Computed values

Task: estimate the PBEsol on rescaled r2SCAN geometries result for a freestanding [2-1-10]-oriented nanowire, 0.61 nm in diameter, of TaN (P-6m2) (wire stoichiometry Ta4N4, 8 atoms in the 1D unit cell) (remark: not checked against measurements).
Answer: energy per atom relative to the bulk crystal at 0 K 1.457 eV/atom and energy relative to bulk, normalised to the nominal surface area (T = 0 K) 3.34 J/m^2

Task: estimate the RPBE on rescaled r2SCAN geometries result for a suspended (110)-oriented film, 1.13 nm in thickness, of MoSi2 (I4/mmm) (5 ML thick) (remark: not checked against measurements).
Answer: energy per atom relative to the bulk crystal at 0 K 0.303 eV/atom and energy relative to bulk, normalised to the nominal surface area (T = 0 K) 2.02 J/m^2

Task: estimate the RPBE on rescaled PBEsol geometries result for a freestanding [2-1-10]-oriented nanowire, 0.46 nm in diameter, of Co (P63/mmc) (4 atoms per period) (remark: not checked against measurements).
Answer: energy per atom relative to the bulk crystal at 0 K 1.308 eV/atom and energy relative to bulk, normalised to the nominal surface area (T = 0 K) 2.24 J/m^2

Q: What does RPBE on rescaled r2SCAN geometries give for a freestanding [111]-oriented nanowire, 0.57 nm in diameter, of RhAl (Pm-3m) (wire stoichiometry Al5Rh5, 10 atoms in the 1D unit cell) (remark: not checked against measurements)?
A: The energy per atom relative to the bulk crystal at 0 K is 1.228 eV/atom and the energy relative to bulk, normalised to the nominal surface area (T = 0 K) is 2.07 J/m^2.